Calculated properties

| compound | system | theory | computed largest energy gap near the Fermi level [eV] | computed gap between the highest occupied and lowest unoccupied levels [eV] |
|---|---|---|---|---|
| thortveitite-type indium pyrosilicate | tantalum dopant on an indium site (Ta(In)), substituted fraction x = 1/6 | SCAN | 2.548 | 1.070 |